Q: What does PBEsol on HSE06 geometries give for B on Si's site next to interstitial Cu in α-quartz SiO2 (P3221) (charge +1, spin 1/2, about C1 symmetry, nucleus: Cu with 3 O at 1.84 to 2.00 Å and 1 B at 2.53 Å, part of the defect and with the most spin) (remark: transition-metal guests' couplings missed their lab check; much of the isotropic part may be the PAW potential's error; the orbital term is left out, and may be large)?
A: The copper-63 isotropic hyperfine parameter is 93.3 MHz.